First-principles data

When PaHSeBr (R3m) is calculated with r2SCAN+rVV10, the volume-specific absorption cross-section σ_abs/V of a small sphere in H₂O (400–700 nm) is 1.8 μm²/μm³ and the volume-specific absorption cross-section σ_abs/V of a small sphere in H₂O (700–1350 nm) is 2.2 μm²/μm³.
When ScRuB4 (Pbam) is calculated with DFT (r2SCAN), the volume-specific absorption cross-section σ_abs/V of a small sphere in H₂O (400–700 nm) is 11 μm²/μm³ and the volume-specific absorption cross-section σ_abs/V of a small sphere in H₂O (700–1350 nm) is 5.6 μm²/μm³.
We ran DFT (r2SCAN) on Hf3Mo2Ga3 (P6_3/mcm) and found that its volume-specific absorption cross-section σ_abs/V of a small sphere in H₂O (400–700 nm) is 13 μm²/μm³ and its volume-specific absorption cross-section σ_abs/V of a small sphere in H₂O (700–1350 nm) is 3.8 μm²/μm³.
We ran DFT (r2SCAN) on Mg3Ni2Ga3 (Cmcm) and found that its volume-specific absorption cross-section σ_abs/V of a small sphere in H₂O (400–700 nm) is 17 μm²/μm³ and its volume-specific absorption cross-section σ_abs/V of a small sphere in H₂O (700–1350 nm) is 3.6 μm²/μm³.
When ScHf2Pd3 (P4/mmm) is calculated with DFT (r2SCAN), the volume-specific absorption cross-section σ_abs/V of a small sphere in H₂O (400–700 nm) is 32 μm²/μm³ and the volume-specific absorption cross-section σ_abs/V of a small sphere in H₂O (700–1350 nm) is 5.6 μm²/μm³.
We ran DFT (r2SCAN) on La2PdPt4Zn3 (P-4m2) and found that its volume-specific absorption cross-section σ_abs/V of a small sphere in H₂O (400–700 nm) is 17 μm²/μm³ and its volume-specific absorption cross-section σ_abs/V of a small sphere in H₂O (700–1350 nm) is 5.4 μm²/μm³.
When BaLaRh2In4 (Amm2) is calculated with DFT (r2SCAN), the volume-specific absorption cross-section σ_abs/V of a small sphere in H₂O (400–700 nm) is 15 μm²/μm³ and the volume-specific absorption cross-section σ_abs/V of a small sphere in H₂O (700–1350 nm) is 6.8 μm²/μm³.
When Sc4CuAu2Ga (R-3m) is calculated with DFT (r2SCAN), the volume-specific absorption cross-section σ_abs/V of a small sphere in H₂O (400–700 nm) is 18 μm²/μm³ and the volume-specific absorption cross-section σ_abs/V of a small sphere in H₂O (700–1350 nm) is 12 μm²/μm³.
We ran DFT (r2SCAN) on La5Ni5Cu2 (C2/m) and found that its volume-specific absorption cross-section σ_abs/V of a small sphere in H₂O (400–700 nm) is 15 μm²/μm³ and its volume-specific absorption cross-section σ_abs/V of a small sphere in H₂O (700–1350 nm) is 5.3 μm²/μm³.
When SrMg3In4 (P4/mmm) is calculated with DFT (r2SCAN), the volume-specific absorption cross-section σ_abs/V of a small sphere in H₂O (400–700 nm) is 13 μm²/μm³ and the volume-specific absorption cross-section σ_abs/V of a small sphere in H₂O (700–1350 nm) is 1.8 μm²/μm³.
We ran DFT (r2SCAN) on SrYCu2 (Amm2) and found that its volume-specific absorption cross-section σ_abs/V of a small sphere in H₂O (400–700 nm) is 35 μm²/μm³ and its volume-specific absorption cross-section σ_abs/V of a small sphere in H₂O (700–1350 nm) is 5.2 μm²/μm³.
We ran DFT (r2SCAN) on Sr2Pd4CuSb3 (P-4m2) and found that its volume-specific absorption cross-section σ_abs/V of a small sphere in H₂O (400–700 nm) is 27 μm²/μm³ and its volume-specific absorption cross-section σ_abs/V of a small sphere in H₂O (700–1350 nm) is 9.3 μm²/μm³.